Computed values

| Compound | Case | Theory | Remark | Stable charge state at the a-La2O3 VBM [e] | Stable charge state at the CBM of amorphous La2O3 [e] |
|---|---|---|---|---|---|
| near-interfacial O_i defect in an a-La2O3/a-SiO2 stack | within the a-La2O3 film, 4.4 Å away from interface no. 1, (2 La, 1 Si)-coordinated at net charge +2, (2 La, 1 Si)-coordinated at net charge -2 | HSE06 | one site in one model; shallow levels aren't counted; includes a wider rearrangement of the stack; the defect moves or rebonds away from this site; its depth differs with its charge | 2 | -2 |
| an O vacancy near the interface of amorphous La2O3 on amorphous HfO2 | 5.7 Å into the amorphous La2O3 from interface 1, at a site bonded to 4 La | HISS | one site in one model; shallow levels aren't counted; the defect moves or rebonds away from this site; includes a wider rearrangement of the stack; a charge that is stable in HSE06 wasn't tried in r2SCAN; a lower structure may be missing | 2 | -2 |